{"compound": "AgCrMo3O8", "space_group": "#8", "method": "PBE+U", "largest spin moment on one atom [μB]": 3.030}